Task: estimate the PBE+D3(BJ) result for La3AlC in Pm-3m (+3% biaxial strain in the (001) plane).
Answer: calculated energy gap 0.0 eV